DFT results

PET-OMat-S (machine-learned potential) gives Hf4AuC2As [P-6m2, No. 187] a ΔEf of -0.9 eV per atom.
HSE06 hybrid DFT gives Mo2IrAg2Pt3 [Pmm2, No. 25] (uniaxial strain ∥ [001]: -1%) a near-Fermi-level density of states (DOS, window half-width ≈ 0.2 eV) of 0.682 states/eV per atom, a strain energy of 1.237 meV atom⁻¹ and a uniaxial stress (+ tensile, − compressive) of -2.548 GPa.
r2SCAN meta-GGA gives In7GaN5As3 [P3m1] a volume per atom of 19 Å³/atom.
r2SCAN+rVV10 gives Ge3Sc2Se3Te3 [R3m] an a of 3.951 Å, a c-axis lattice parameter of 64.38 Å, a density of 5.308 g cm⁻³, an average distance from each atom to its closest neighbor of 2.717 Å, a shortest Sc–neighbor distance in the first coordination shell of 2.648 Å and a maximum first-shell Sc–neighbour separation r_max of 2.985 Å.
r2SCAN meta-GGA predicts that VPdPt [Fmm2, No. 42] has a ΔEf of -0.5 eV per atom.
r2SCAN+rVV10 predicts that TiSnS2Se2 [P-3m1, No. 164] has a volume per atom of 23 Å³/atom.
AM05 predicts that AuIn2SnBi [P3m1, No. 156] has a R at 589 nm of 79.93 %, an index of refraction n for 589 nm light of 1.453, a k (589 nm) of 4.790, an index of refraction n for 193 nm light of 0.540 and a k (193 nm) of 1.778.
GGA-PBEsol gives BaCuO6I [P-31m, No. 162] an E − E(P312 ordering) of 326.7 meV atom⁻¹.
MS-B86bl predicts that Ca2RuBiO6 [C2/m] (remark: doubtful: it includes the strain energy of another functional's geometry) has a ΔEf of -1.7 eV per atom.
rVV10 gives C4H6N2Te2Ge [Pmmn, No. 59] (under 4 GPa pressure) a lowest optical phonon frequency at Γ (imaginary shown as negative) of 32.31 cm⁻¹.
GGA-PBEsol predicts that Mn2Se3 [R-3] has a volume per atom of 18 Å³/atom.
r2SCAN-L predicts that Nb3Al2 [P4/mbm] (at 10 GPa) has a near-Fermi-level density of states (DOS, window half-width ≈ 0.2 eV) of 0.383 states/eV per atom.